First-principles data

[r2SCAN] H-occupied O vacancy in amorphous In-Al oxide with In:Al = 2:1, 6 electron-trapping sites sampled, Fermi level at the CBM (remark: a learned potential made the glass; not checked against measurements): sites stable in the +1 charge state, as a share of all sites = 100 %